Computed values

r²SCAN+SOC run on BaTiAs2 (barium titanium arsenide) (space group P63/mmc), at the lattice parameters of BaHfAs2 finished: density of states N(E) averaged over approximately EF ± 0.2 eV = 0.253 states/eV per atom
r2SCAN meta-GGA run on MgRhZn intermetallic (space group P-62m) finished: density of states N(E) averaged over approximately EF ± 0.2 eV = 0.338 states/eV per atom
BEEF-vdW run on HfCuAg intermetallic (space group I4mm) finished: density of states N(E) averaged over approximately EF ± 0.2 eV = 0.607 states/eV per atom, mean Fermi speed = 2.781 10⁵ m/s, direction-averaged ωp = 3.212 eV, bare in-plane plasma frequency ωp,ab = 3.490 eV, c-axis Drude plasma frequency = 2.565 eV, product of resistivity and electron mean free path, averaged over directions = 18.07 10⁻¹⁶ Ω m²
r2SCAN meta-GGA run on TiSi2-type TiGe2 finished: density of states N(E) averaged over approximately EF ± 0.2 eV = 0.337 states/eV per atom
r2SCAN meta-GGA run on Y3Mg (space group Pm-3m) finished: density of states N(E) averaged over approximately EF ± 0.2 eV = 1.436 states/eV per atom, mean Fermi speed = 2.284 10⁵ m/s, direction-averaged ωp = 2.924 eV, product of resistivity and electron mean free path, averaged over directions = 15.66 10⁻¹⁶ Ω m²
MS1 run on LaFe2C2 (lanthanum iron carbide) (space group I4/mmm) finished: density of states N(E) averaged over approximately EF ± 0.2 eV = 0.676 states/eV per atom
DFT (PBEsol) run on ScPtPdIn intermetallic (space group F-43m) finished: density of states N(E) averaged over approximately EF ± 0.2 eV = 0.472 states/eV per atom, mean Fermi speed = 6.665 10⁵ m/s
DFT-LDA run on TaV3Mo4 intermetallic (space group Pmmm) finished: density of states N(E) averaged over approximately EF ± 0.2 eV = 0.670 states/eV per atom
r2SCAN meta-GGA run on NbRu2Al intermetallic (space group Fm-3m), +1.5% uniaxial deformation along [111], cell otherwise fixed finished: density of states N(E) averaged over approximately EF ± 0.2 eV = 0.042 states/eV per atom, strain energy per atom = 4.136 meV/atom, tension-positive uniaxial stress = 5.944 GPa
DFT (PBEsol) run on C2 N1 Ta1 Zr2 (space group I4/mmm) finished: density of states N(E) averaged over approximately EF ± 0.2 eV = 0.285 states/eV per atom, Hill-averaged shear modulus GH = 189.8 GPa, VRH-averaged elastic modulus E = 462.4 GPa, elastic constant C11 = 489.3 GPa, elastic constant C12 = 194.0 GPa, elastic constant C13 = 117.9 GPa
HSE06+D3(BJ) run on Hf1 Se2 Te2 Ti1 (space group P2/m), uniaxially strained by +1% along [010] finished: density of states N(E) averaged over approximately EF ± 0.2 eV = 0.149 states/eV per atom, strain energy per atom = 0.834 meV/atom, tension-positive uniaxial stress = 1.075 GPa
HSEsol run on D03 Mg3La (remark: doubtful: the k-mesh, or the interpolation on it, may be too coarse) finished: density of states N(E) averaged over approximately EF ± 0.2 eV = 0.380 states/eV per atom, mean Fermi speed = 7.240 10⁵ m/s
OFR2 run on LaCuZnGa2 intermetallic (space group I-4m2) finished: density of states N(E) averaged over approximately EF ± 0.2 eV = 0.391 states/eV per atom
r2SCAN meta-GGA run on C4 Nb1 Si1 Ti2 (space group P3m1) finished: density of states N(E) averaged over approximately EF ± 0.2 eV = 0.302 states/eV per atom
DFT-LDA run on Sr2Au (space group Pnnm), -1.2% biaxial strain in the (010) plane finished: density of states N(E) averaged over approximately EF ± 0.2 eV = 0.582 states/eV per atom
DFT-LDA run on LaRuGe3 (lanthanum ruthenium germanide) (space group I4mm) finished: density of states N(E) averaged over approximately EF ± 0.2 eV = 0.376 states/eV per atom